Calculated properties

Al12Cu3Ag in Fmmm, #69, iron-on-copper substitution (next to 4 Ag and 8 Al), sublattice concentration 1/6 by HSE06 -> D(E) averaged from about 0.4 eV below to about 0.4 eV above E_F 0.267 states/eV per atom
In3Pd2 in P-3m1, #164, yttrium-on-palladium substitution, with 5.56% yttrium by optB88-vdW -> D(E) averaged from about 0.4 eV below to about 0.4 eV above E_F 0.346 states/eV per atom
In2Ni2Ca in I4/mmm, #139, neutral calcium antisite on the nickel site, 25 atoms/cell by HSEsol -> D(E) averaged from about 0.4 eV below to about 0.4 eV above E_F 0.460 states/eV per atom
Ti2ZrHfN4 in P4/mmm, #123, neutral hafnium vacancy, 32 atoms/cell by PBEsol -> D(E) averaged from about 0.4 eV below to about 0.4 eV above E_F 0.347 states/eV per atom
Si2CGe in Cm by r2SCAN -> D(E) averaged from about 0.4 eV below to about 0.4 eV above E_F 0.147 states/eV per atom
Al3NiAu2Zr2Hf in Amm2, #38 by r2SCAN+rVV10 -> D(E) averaged from about 0.4 eV below to about 0.4 eV above E_F 0.406 states/eV per atom
Sr2In in P31m, Hg substituting for In (6-fold site), 1 in 9 by r2SCAN -> D(E) averaged from about 0.4 eV below to about 0.4 eV above E_F 0.871 states/eV per atom
Mo8P5 in Pm, #6 by GAM -> D(E) averaged from about 0.4 eV below to about 0.4 eV above E_F 0.574 states/eV per atom